According to LAK, cubic ordered CoSn0.25Si1.75 [P-43m] (remark: doubtful: it includes the strain energy of another functional's geometry) has a ΔE_mix vs. Fm-3m CoSi2 and Fm-3m CoSn2 of 97.00 meV atom⁻¹.